DFT results

Q: What does r²SCAN + spin-orbit coupling give for electrons in Ga2AlN3 in Imm2?
A: The (PF/τ)_max (300 K) is 2.0 ×10¹⁰ W/(m K² s), the (PF/τ)_max (600 K) is 5.4 ×10¹⁰ W/(m K² s) and the (PF/τ)_max (900 K) is 9.7 ×10¹⁰ W/(m K² s).